Q: What does DFT-r2SCAN give for Rh6IrPt (P4/mmm)?
A: The cell volume per atom is 14.0 Å^3/atom.